[ωB97M-V/SMD//B3LYP-D4 with no outer waters] aqueous [MoOF4(H2O)]⁻ ion, distorted octahedral geometry, doublet spin state: net atomic charge of molybdenum from intrinsic atomic orbitals = 1.94 e, mean q_IAO per F ligand = -0.62 e, aqua ligand charge (IAO) = 0.10 e, IAO atomic charge of the oxido ligand = -0.56 e, net atomic charge of the most positive H from IAO population analysis = 0.428 e, atomic spin population of molybdenum = 0.93
[ωB97M-V/SMD//B3LYP-D4 with no outer waters] [MoOF2(OH)3]²⁻(aq), spin-1/2 octahedral complex: net atomic charge of molybdenum from intrinsic atomic orbitals = 1.84 e, mean q_IAO per F ligand = -0.72 e, IAO atomic charge of the oxido ligand = -0.68 e, average intrinsic atomic orbital (IAO) charge per OH ligand = -0.58 e, net atomic charge of the most positive H from IAO population analysis = 0.378 e, atomic spin population of molybdenum = 0.95
[ωB97M-V/SMD//B3LYP-D4 with no outer waters] aqueous [MoCl(OH)2(H2O)3], octahedral, quartet: net atomic charge of molybdenum from intrinsic atomic orbitals = 1.35 e, intrinsic atomic orbital (IAO) partial charge of the Cl ligand = -0.63 e, mean IAO partial charge on the H₂O ligands = 0.16 e, average intrinsic atomic orbital (IAO) charge per OH ligand = -0.60 e, net atomic charge of the most positive H from IAO population analysis = 0.438 e, atomic spin population of molybdenum = 2.80
[ωB97M-V/SMD//B3LYP-D4 with no outer waters] [MoF6]²⁻(aq), triplet state, octahedral geometry: net atomic charge of molybdenum from intrinsic atomic orbitals = 1.91 e, mean q_IAO per F ligand = -0.65 e, atomic spin population of molybdenum = 1.76
[ωB97M-V/SMD//B3LYP-D4 with no outer waters] aqueous-phase [MoOF3(H2O)2], distorted octahedral geometry, doublet spin state: net atomic charge of molybdenum from intrinsic atomic orbitals = 1.93 e, mean q_IAO per F ligand = -0.59 e, IAO atomic charge of the oxido ligand = -0.50 e, mean IAO partial charge on the H₂O ligands = 0.17 e, net atomic charge of the most positive H from IAO population analysis = 0.452 e, atomic spin population of molybdenum = 0.95
[ωB97M-V/SMD//B3LYP-D4 with no outer waters] aqueous-phase [MoO(H2O2)(O2)2(H2O)], roughly pentagonal bipyramidal, singlet, ligand bound by 4 O and 1 OH, protonated at O and coordinated O; ligand, in any protonation state: peroxide: net atomic charge of molybdenum from intrinsic atomic orbitals = 1.83 e, H2O2 ligand charge (IAO) = 0.13 e, mean q_IAO per O2 ligand = -0.82 e, aqua ligand charge (IAO) = 0.19 e, IAO atomic charge of the oxido ligand = -0.51 e, net atomic charge of the most positive H from IAO population analysis = 0.455 e
[ωB97M-V/SMD//B3LYP-D4 with no outer waters] aqueous-phase [MoCl5(H2O)], spin-1/2 octahedral complex: net atomic charge of molybdenum from intrinsic atomic orbitals = 1.29 e, mean q_IAO per Cl ligand = -0.30 e, aqua ligand charge (IAO) = 0.22 e, net atomic charge of the most positive H from IAO population analysis = 0.454 e, atomic spin population of molybdenum = 0.90
[ωB97M-V/SMD//B3LYP-D4 with no outer waters] aqueous [MoO2(C6H4O2)(OH)(H2O)]⁻ ion, distorted octahedral, singlet, ligand bound by 2 phenolic O; ligand, in any protonation state: catecholate: net atomic charge of molybdenum from intrinsic atomic orbitals = 1.86 e, intrinsic atomic orbital charge on the catecholate ligand = -1.16 e, mean IAO charge per oxido ligand = -0.68 e, hydroxide ligand IAO charge = -0.43 e, aqua ligand charge (IAO) = 0.07 e, net atomic charge of the most positive H from IAO population analysis = 0.420 e
[ωB97M-V/SMD//B3LYP-D4 with no outer waters] aqueous-phase [MoO2(O2)(H2O)2], roughly trigonal prismatic, singlet, ligand bound by 2 O; ligand, in any protonation state: peroxide: net atomic charge of molybdenum from intrinsic atomic orbitals = 1.85 e, O2 ligand charge (IAO) = -0.87 e, mean IAO charge per oxido ligand = -0.70 e, mean IAO partial charge on the H₂O ligands = 0.21 e, net atomic charge of the most positive H from IAO population analysis = 0.446 e
[ωB97M-V/SMD//B3LYP-D4 with no outer waters] aqueous [MoO2(C2H2O3)(OH)(H2O)]⁻ ion, distorted octahedral, singlet, ligand bound by 1 alcohol O and 1 carboxyl O; ligand, in any protonation state: glycolate: net atomic charge of molybdenum from intrinsic atomic orbitals = 1.86 e, intrinsic atomic orbital charge on the glycolate ligand = -1.17 e, hydroxide ligand IAO charge = -0.44 e, mean IAO charge per oxido ligand = -0.67 e, aqua ligand charge (IAO) = 0.08 e, net atomic charge of the most positive H from IAO population analysis = 0.422 e
[ωB97M-V/SMD//B3LYP-D4 with no outer waters] [MoOF3(OH)2]²⁻(aq), spin-1/2 octahedral complex: net atomic charge of molybdenum from intrinsic atomic orbitals = 1.88 e, mean q_IAO per F ligand = -0.70 e, IAO atomic charge of the oxido ligand = -0.69 e, average intrinsic atomic orbital (IAO) charge per OH ligand = -0.54 e, net atomic charge of the most positive H from IAO population analysis = 0.382 e, atomic spin population of molybdenum = 0.96